Computed values

H-decorated V_S near the interface of h-BN on 1L MoS<sub>2</sub>, defect depth 1.5 Å from interface 1, host monolayer MoS<sub>2</sub> / r2SCAN+rVV10 (remark: one site in one model; the defect moves or rebonds away from this site; includes a wider rearrangement of the stack; not checked against measurements) / passivation reaction energy (negative if exothermic) exchanging atoms with H2 molecules (Fermi level at mid-gap of monolayer MoS2): -0.36 eV
complex of hydrogen with silicon-site copper close to where SiO<sub>2</sub> meets (001)-oriented Si, 3.6 Å from interface 1 on the Si side / HISS (remark: one site in one model; not checked against measurements) / passivation reaction energy (negative if exothermic) exchanging atoms with H2 molecules (Fermi level at mid-gap of Si): -0.52 eV
V_As + H near the Al<sub>2</sub>O<sub>3</sub>/In<sub>0.5</sub>Ga<sub>0.5</sub>As(001) interface with cation termination, 2.0 Å into the In<sub>0.5</sub>Ga<sub>0.5</sub>As from interface 1, its upper cation-terminated (001) face against Al<sub>2</sub>O<sub>3</sub> / HISS (remark: one site in one model; includes a wider rearrangement of the stack; not checked against measurements) / passivation reaction energy (negative if exothermic) exchanging atoms with H2 molecules (Fermi level at mid-gap of In0.5Ga0.5As): 0.15 eV
regular Si-Si bond with an added H atom near the SiO<sub>2</sub>/relaxed Si<sub>0.25</sub>Ge<sub>0.75</sub>(001) interface, at a depth of 0.7 Å in the Si<sub>0.25</sub>Ge<sub>0.75</sub> from interface 2 / HSE (remark: one site in one model; the passivant doesn't stay bonded at the defect; the defect moves or rebonds away from this site; its rebonding leaves an atom further out short of a bond; not checked against measurements) / passivation reaction energy (negative if exothermic) exchanging atoms with H2 molecules (Fermi level at mid-gap of Si0.25Ge0.75): 1.00 eV
an O dangling bond (backed by one Si) with added H near the interface of amorphous SiO2 on monolayer MoS2, 0.5 Å into the amorphous SiO2 from interface 1 / HSE06+D3(BJ) (remark: one site in one model; a lower structure may be missing; this method missed its lab check) / passivation reaction energy (negative if exothermic) exchanging atoms with H2 molecules (Fermi level at mid-gap of monolayer MoS2): -2.63 eV
N on Si's site with added H near the interface of Si4O5N2 on Si(001), 3.9 Å into the Si from interface 1 / HSE (remark: one site in one model; not checked against measurements) / passivation reaction energy (negative if exothermic) exchanging atoms with H2 molecules (Fermi level at mid-gap of Si): -0.92 eV
Zn vacancy with added 2 H near the interface of amorphous Al2O3 on ZnO(11-20), at a depth of 2.3 Å in the ZnO from interface 1 / r²SCAN (remark: one site in one model; not checked against measurements) / passivation reaction energy (negative if exothermic) exchanging atoms with H2 molecules (Fermi level at mid-gap of ZnO): -4.89 eV
V_O + H near the interface of a-SiO<sub>2</sub> on a-InGaZnO<sub>4</sub> (model 2), at a depth of 1.2 Å in amorphous InGaZnO<sub>4</sub> from interface 1 / HISS (remark: one site in one model; the defect moves or rebonds away from this site; a lower state of another sort isn't counted; an unsure charge correction; a lower structure may be missing; the passivant doesn't stay bonded at the defect; its depth differs with its charge; not checked against measurements) / passivation reaction energy (negative if exothermic) exchanging atoms with H2 molecules (Fermi level at mid-gap of amorphous InGaZnO4): -1.64 eV
threefold-coordinated Si site (two Si neighbors, one O neighbor) with H added to its dangling bond near the HfSiO<sub>4</sub>/Si(001) boundary, bottom interface Si(001)/HfSiO<sub>4</sub>, no. 2, 0.6 Å on the Si side / HISS (remark: one site in one model; a lower structure may be missing; the same calculation in HSE06 missed its lab check) / passivation reaction energy (negative if exothermic) exchanging atoms with H2 molecules (Fermi level at mid-gap of Si): -1.32 eV
V_O with added H near the a-Al<sub>2</sub>O<sub>3</sub>/a-SiO<sub>2</sub> interface, at a depth of 0.5 Å in amorphous SiO<sub>2</sub> from interface 1 / r²SCAN (remark: one site in one model; an unsure charge correction; not checked against measurements) / passivation reaction energy (negative if exothermic) exchanging atoms with H2 molecules (Fermi level at mid-gap of amorphous Al2O3): -0.77 eV
V_O carrying 2 extra H atoms near the HfO<sub>2</sub>/Si(001) heterointerface, 6.5 Å inside the amorphous HfO<sub>2</sub> layer from interface 1, the top (001) Si face / HISS (remark: one site in one model; a lower structure may be missing; not checked against measurements) / passivation reaction energy (negative if exothermic) exchanging atoms with H2 molecules (Fermi level at mid-gap of Si): -1.04 eV
V_Si + 4 H near the Si<sub>3</sub>N<sub>4</sub>/Si(001) interface, 1.2 Å from interface 1 on the Si side / r²SCAN (remark: one site in one model; includes a wider rearrangement of the stack; the carrier is trapped on other atoms nearby; not checked against measurements) / passivation reaction energy (negative if exothermic) exchanging atoms with H2 molecules (Fermi level at mid-gap of Si): -1.94 eV
V_O–H complex near the o-Hf<sub>0.5</sub>Zr<sub>0.5</sub>O<sub>2</sub>(100)/a-SiO<sub>2</sub> interface, at a depth of 0.3 Å in orthorhombic Hf<sub>0.5</sub>Zr<sub>0.5</sub>O<sub>2</sub>, measured from interface 2 / HSE (remark: one site in one model; the defect moves or rebonds away from this site; the passivant doesn't stay bonded at the defect; a nearby site is lower; a lower state of another sort isn't counted; includes a wider rearrangement of the stack; its depth differs with its charge; not checked against measurements) / passivation reaction energy (negative if exothermic) exchanging atoms with H2 molecules (Fermi level at mid-gap of orthorhombic Hf0.5Zr0.5O2): 0.25 eV
V_O + H near the interface of m-HfO<sub>2</sub>(001) on amorphous SiO<sub>2</sub>, m-HfO<sub>2</sub> side of interface 1, defect-interface separation 1.5 Å / r²SCAN (remark: one site in one model; the defect moves or rebonds away from this site; the passivant doesn't stay bonded at the defect; its depth differs with its charge; not checked against measurements) / passivation reaction energy (negative if exothermic) exchanging atoms with H2 molecules (Fermi level at mid-gap of monoclinic HfO2): 0.35 eV
near-interfacial O-DB (backed by 2 Al, H added) in the amorphous Al<sub>2</sub>O<sub>3</sub>/1L-WSe<sub>2</sub> stack, at a depth of 1.3 Å in amorphous Al<sub>2</sub>O<sub>3</sub> from interface 1 / HISS (remark: one site in one model; the defect moves or rebonds away from this site; a lower structure may be missing; not checked against measurements) / passivation reaction energy (negative if exothermic) exchanging atoms with H2 molecules (Fermi level at mid-gap of monolayer WSe2): -0.63 eV
near-interface O vacancy complexed with 2 H atoms at a-SiO<sub>2</sub>/β-Ga<sub>2</sub>O<sub>3</sub>(-201), site 1.0 Å deep in the β-Ga<sub>2</sub>O<sub>3</sub> layer from interface 1 / HSE (remark: one site in one model; the passivant doesn't stay bonded at the defect; its depth differs with its charge; not checked against measurements) / passivation reaction energy (negative if exothermic) exchanging atoms with H2 molecules (Fermi level at mid-gap of β-Ga2O3): -2.56 eV
Si on Ga's site with added H near the interface of Si3N4 on the polar faces of GaN, interface 1 (Si<sub>3</sub>N<sub>4</sub> on Ga-polar GaN(0001)), 0.8 Å into the GaN / r²SCAN (remark: one site in one model; its depth differs with its charge; not checked against measurements) / passivation reaction energy (negative if exothermic) exchanging atoms with H2 molecules (Fermi level at mid-gap of GaN): -0.70 eV
a C dangling bond (backed by three Si, a C adatom on the hollow site) with added H near the interface of SiO2 on the polar faces of 4H-SiC (model 3), 0.4 Å into the amorphous SiO2 from interface 1, the Si face, (0001), of 4H-SiC against SiO2 / HSE (remark: one site in one model; a lower structure may be missing; this method missed its lab check) / passivation reaction energy (negative if exothermic) exchanging atoms with H2 molecules (Fermi level at mid-gap of 4H-SiC): -2.46 eV
an In vacancy with added 2 H near the interface of amorphous Al2O3 on bixbyite In2O3(001), 3.7 Å into the bixbyite In2O3 from interface 1 / HSE (remark: one site in one model; not checked against measurements) / passivation reaction energy (negative if exothermic) exchanging atoms with H2 molecules (Fermi level at mid-gap of bixbyite In2O3): -5.29 eV
V_O with added H near the a-Al<sub>2</sub>O<sub>3</sub>/a-InGaZnO<sub>4</sub> interface, at a depth of 0.4 Å in amorphous Al<sub>2</sub>O<sub>3</sub> from interface 2 / r²SCAN (remark: one site in one model; the defect moves or rebonds away from this site; an unsure charge correction; a lower structure may be missing; the passivant doesn't stay bonded at the defect; its depth differs with its charge; not checked against measurements) / passivation reaction energy (negative if exothermic) exchanging atoms with H2 molecules (Fermi level at mid-gap of amorphous InGaZnO4): -1.53 eV
Ge on Ga's site with added H near the interface of Al2O3 on GaN(0001), 3.5 Å into the GaN from interface 1, the Ga face, (0001), of GaN against Al2O3 / r²SCAN (remark: one site in one model; the passivant doesn't stay bonded at the defect; its depth differs with its charge; not checked against measurements) / passivation reaction energy (negative if exothermic) exchanging atoms with H2 molecules (Fermi level at mid-gap of GaN): 0.08 eV
Fe on Ga's site with added H near the interface of SiO2 on the polar faces of GaN, interface 1 (SiO<sub>2</sub> on Ga-polar GaN(0001)), 3.2 Å into the GaN / HISS (remark: one site in one model; its depth differs with its charge; not checked against measurements) / passivation reaction energy (negative if exothermic) exchanging atoms with H2 molecules (Fermi level at mid-gap of GaN): -0.50 eV